- bare GaN(10-10), surface Ga atom (bonded to 3 N, and to Cl of the adsorbate; 0.2 Å below the adsorbate-free surface's top heavy atom; one of 3 alike) beside reacted Si2Cl6 (split into Cl4Si2 (on Ga and N) and 2 × Cl (on Ga)), coverage 1.01 per nm²: PBEsol ΔSCF on r2SCAN+rVV10 geometries (remark: its lab check passed, but had no case like this; other products may be lower) ΔE$_B$(Ga 2p3/2) relative to the substrate line 0.42 eV
- bare Al(111), Ga atom (in C2H6Ga; bonded to 2 C, and to 3 Al of the surface) of the adsorbed product of the step GaMe3 → GaMe2* + Me*, coverage 0.91 per nm²: RPBE ΔSCF on r2SCAN+rVV10 geometries (remark: not checked against measurements; the product may have lower forms) work-function-corrected Ga 2p3/2 core-level shift relative to Ga bonded to 3 C in gaseous GaMe3 (adsorbate-free surface Φ added) -2.79 eV